* Zn5SSe3Te (R3m), chlorine-on-sulfur substitution, 1 in 4: r2SCAN meta-GGA (remark: doubtful) substitution energy E_sub 1.51 eV
* wakefieldite (yttrium vanadate), cerium-on-yttrium substitution, 1 in 6: DFT (PBEsol) substitution energy E_sub 0.76 eV
* Ag2ZnSiTe4 (I-42m), germanium-on-silicon substitution, 1 in 5: r2SCAN meta-GGA substitution energy E_sub 0.09 eV
* delafossite ScCuO2 (R-3m), calcium-on-scandium substitution, 1 in 7: r2SCAN meta-GGA substitution energy E_sub 2.74 eV
* RbAg2PS2Se2 (C2), Zn substituting for Ag, 1 in 8: DFT (PBEsol) substitution energy E_sub 0.45 eV
* M-type lutetium orthotantalate, zinc-on-tantalum substitution, 1 in 4: r2SCAN meta-GGA substitution energy E_sub 11.43 eV
* SrPd2GeP (I4mm), lithium-on-palladium substitution, 1 in 10: PET-MAD-S 1.6 (machine-learned potential) substitution energy E_sub 0.01 eV
* wurtz-stannite CZSiS, palladium-on-zinc substitution, 1 in 4: HSE06 hybrid DFT substitution energy E_sub 2.24 eV